{"formula": "free-standing (101) slab of polar orthorhombic (Pca21) Hf0.5Zr0.5O2 with 8 cation layers", "case": "polar axis c, Hf and Zr in alternate planes, with 1 × (F⁻ added on the positive face and O replaced by F on the negative face) per 37 Å² cell", "xc": "PBEsol on r²SCAN+rVV10 geometries", "remark": "not checked against measurements; the bare film is only metastable", "energy change from the bare film (per pair of charges put on the faces, taking up HF and giving off H2O, negative if favorable) [eV]": -3.831}
{"formula": "free-standing (110) slab of tetragonal (P42/nmc) ZrO2 with 6 cation layers", "case": "indexed on a 3.6 × 3.6 × 5.2 Å cell, with 2 HCl taken up on each face per 26 Å² cell", "xc": "r²SCAN+rVV10", "remark": "not checked against measurements; the bare film is only metastable; it may have no barrier to the lower form; only metastable", "energy change from the bare film (per HCl taken up, negative if favorable) [eV]": -1.774}
{"formula": "free-standing (101) slab of polar orthorhombic (Pca21) HfO2 with 8 cation layers", "case": "polar axis c, with 2 × (O replaced by 2 F) on each face per 36 Å² cell", "xc": "r²SCAN+rVV10", "remark": "not checked against measurements; includes the effect of the field from its faces' net charge; the bare film is only metastable; it may have no barrier to the lower form; only metastable", "energy change from the bare film (per O replaced by 2 F, taking up HF and giving off H2O, negative if favorable) [eV]": -2.765}